Q: What does DFT (r2SCAN) give for a-Si₇₄H₁₇O₉ (2.351 g/cc) (remark: a learned potential made the glass)?
A: The static dielectric constant ε_0 is 12.7.

Q: What does r²SCAN+rVV10 give for a-Al₀.₄Si₀.₄Ca₀.₂O₁.₀₁₁N₀.₃₉₃ (remark: a learned potential made the glass)?
A: The gravimetric density is 2.873 g/cm3, the tensile modulus is 118 GPa, the ⟨CN_cation⟩ is 4.50, the average bond distance is 1.932 Å and the ΔE_f is -2.60 eV per atom.

Task: estimate the r²SCAN with HSE06's shift result for amorphous 32.4GeO₂-11.7Al₂O₃-55.9TeO₂ (mol%) (remark: a learned potential made the glass).
Answer: calculated Tauc band gap 4.11 eV and n(633 nm) 1.923

Task: estimate the r²SCAN with HSE06's shift result for a-Si₀.₇Al₀.₃O₀.₆₃₆N₀.₈₀₉ (remark: a learned potential made the glass).
Answer: calculated Tauc band gap 4.90 eV and n(633 nm) 1.848

Task: estimate the r²SCAN+rVV10 result for amorphous Si73C16H11 at 2.440 g/cm³ (remark: a learned potential made the glass).
Answer: tensile modulus 143 GPa, average bond distance 2.194 Å, ΔE_f 0.215 eV per atom and hydrostatic pressure 0.65 GPa

Q: What does r²SCAN with HSE06's shift give for amorphous As18Se82 (remark: a learned potential made the glass)?
A: The n(1550 nm) is 2.731.

Q: What does r²SCAN with HSE06's shift give for amorphous Si80Al20 oxide (remark: a learned potential made the glass)?
A: The calculated Tauc band gap is 7.05 eV and the n(633 nm) is 1.480.

Task: estimate the r²SCAN+rVV10 result for a-Si₂₉Se₇₁ (remark: a learned potential made the glass).
Answer: gravimetric density 3.391 g/cm3, tensile modulus 12.6 GPa, average number of nearest neighbors per atom 2.59, average bond distance 2.299 Å and ΔE_f -0.346 eV per atom

Q: What does DFT (r2SCAN) give for amorphous Si63Ge26Nb11 oxide (remark: a learned potential made the glass)?
A: The static dielectric constant ε_0 is 4.81.

Task: estimate the r²SCAN with HSE06's shift result for amorphous 41.8Y₂O₃-35.5HfO₂-22.7ZrO₂ (mol%) (remark: a learned potential made the glass).
Answer: calculated Tauc band gap 5.35 eV and n(633 nm) 2.041

Task: estimate the r²SCAN+rVV10 result for amorphous 58.7In₂O₃-41.3ZnO (mol%) (remark: a learned potential made the glass).
Answer: gravimetric density 6.607 g/cm3, tensile modulus 103 GPa, ⟨CN_cation⟩ 5.24, average bond distance 2.125 Å and ΔE_f -1.72 eV per atom

Task: estimate the a learned potential result for amorphous 74SiO₂-26MgO (mol%).
Answer: specific mass 2.346 g/cm3, number of atoms per unit volume 70.46 atoms/nm³ and ⟨CN_cation⟩ 4.155